2H-WSe2 (P63/mmc), O on Se's site next to a vacancy of Se, 2H polytype, at the measured lattice, charge -1, Cs but nearly C3v symmetry
functional: HSE06
mean separation of the defect's oxygen atom from 3 neighbouring tungsten atoms: 2.041 angstrom